Calculated properties

Ti2CCl2 MXene
functional: HSE06+D3(BJ)
E_f: -1.58 eV per atom

LiCuSc2S4 (I-42m)
functional: HSE06
E_f: -1.57 eV per atom

Sr2SiF8 (C2/m)
functional: HSE06
E_f: -3.76 eV per atom

CdMgSSe (R3m)
functional: LDA
E_f: -1.00 eV per atom